Simulation summary

At the LDA level, Zn2Sc3AlO8 (R-3m) shows a computed smallest direct gap of 3.182 eV.

According to PBE, IrCo3 (P-6m2) has a net moment of 1.26 μB per atom.